Computed values

r2SCAN+rVV10 gives a free-standing (011) film of 7 cation layers cut from antipolar orthorhombic (Pbca) Hf0.5Zr0.5O2 (indexed on a 10.0 × 5.2 × 5.1 Å cell, Hf and Zr in alternate planes, bare) (remark: not checked against measurements) a mean bond length in cation layer 1 (counted from the face with the higher vacuum level) of 2.042 Å, a mean bond length in cation layer 2 (counted from the face with the higher vacuum level) of 2.132 Å, a mean bond length in cation layer 3 (counted from the face with the higher vacuum level) of 2.147 Å, a mean bond length in cation layer 4 (counted from the face with the higher vacuum level) of 2.146 Å, a mean bond length in cation layer 5 (counted from the face with the higher vacuum level) of 2.146 Å and a mean bond length in cation layer 6 (counted from the face with the higher vacuum level) of 2.133 Å. r2SCAN+rVV10 predicts that a freestanding HfO2 membrane with (111) faces and 8 cation layers, derived from the polar oIII polymorph (Pca2_1) (polarization along c, H2O adsorbed on both sides, 4 per side per 45 Å² surface cell) (remark: not checked against measurements) has a mean bond length in cation layer 1 (counted from the polarization's positive face) of 2.117 Å, a mean bond length in cation layer 2 (counted from the polarization's positive face) of 2.122 Å, a mean bond length in cation layer 3 (counted from the polarization's positive face) of 2.122 Å, a mean bond length in cation layer 4 (counted from the polarization's positive face) of 2.122 Å, a mean bond length in cation layer 5 (counted from the polarization's positive face) of 2.122 Å and a mean bond length in cation layer 6 (counted from the polarization's positive face) of 2.122 Å.